Benchmark for ScNi2Si2 (I4/mmm)

Lattice constant c: calculated: DFT-PBE 9.602 Å; DFT-r2SCAN 9.514 Å; DFT-PBEsol 9.517 Å | experiment: 9.579 Å (tetragonal)
Lattice constant a: calculated: DFT-PBE 3.82 Å; DFT-r2SCAN 3.795 Å; DFT-PBEsol 3.775 Å | experiment: 3.806 Å (tetragonal)